First-principles data

| crystal | symmetry | system | method | remark | γ_surf [J m-2] |
|---|---|---|---|---|---|
| SnGeSeTe | Cc | (010) surface, 4.2 Å film | MACE-MPA-0 (machine-learned potential) | - | 0.13 |
| LaCuS2 (lanthanum copper sulfide) | P3m1 | (11-20)-oriented surface, film thickness 12.1 Å | HSE12 | doubtful: it includes the strain energy of another functional's geometry | 0.51 |
| CuBi3O6 (copper bismuth oxide) | P2/m | (110)-oriented surface, film thickness 6.3 Å | MACE-MPA-0+D3(BJ) (machine-learned potential) | - | 0.60 |
| CsInBr3 (cesium indium bromide) | R-3 | (10-10)-oriented surface, film thickness 9.4 Å | r2SCAN | - | 0.14 |
| Ru2RhCoAl4 | R3m | (11-20) surface, 4.2 Å film | PBEsol | - | 2.54 |
| alpha-RuP4 | - | (010)-oriented surface, film thickness 7.0 Å | PBEsol | - | 2.01 |
| Ti-Mn-Ru-Al compound TiMnRuAl | F-43m | (110)-oriented surface, film thickness 8.4 Å | MS-B86bl | doubtful: it includes the strain energy of another functional's geometry | 2.14 |
| Pd-Ni-Au compound Pd2NiAu | R-3m | (11-20)-oriented surface, film thickness 5.5 Å | EAM (force field) | - | 1.54 |
| Y-Sc-Ru-Ag compound YScRuAg | P4mm | (110)-oriented surface, film thickness 4.7 Å | r2SCAN | - | 1.28 |
| Zr-Ag compound ZrAg4 | Immm | (001)-oriented surface, film thickness 7.3 Å | HSE06 | doubtful: it includes the strain energy of another functional's geometry | 0.78 |
| Mg-Sc-Pt compound Mg8ScPt6 | R-3 | (10-11)-oriented surface, film thickness 12.3 Å | HSE06 | doubtful: it includes the strain energy of another functional's geometry | 1.20 |
| ScHfP2 | I41/amd | (110) surface, 7.4 Å film | HSE06 | doubtful: it includes the strain energy of another functional's geometry | 1.72 |
| Y-Ag compound YAg8 | I4/mmm | (100)-oriented surface, film thickness 8.8 Å | PBEsol | - | 1.10 |
| Ru-Ni-Ga compound RuNi2Ga3 | P4/mmm | (101)-oriented surface, film thickness 8.4 Å | r2SCAN+rVV10 | - | 2.27 |
| Mg-Ga compound Mg2Ga | P-62m | (10-10)-oriented surface, film thickness 4.7 Å | PBEsol | - | 0.80 |
| Ag2PdO2 (silver palladium oxide) | C2/m | (110)-oriented surface, film thickness 11.3 Å | r2SCAN+rVV10 | doubtful: it includes the strain energy of another functional's geometry | 1.66 |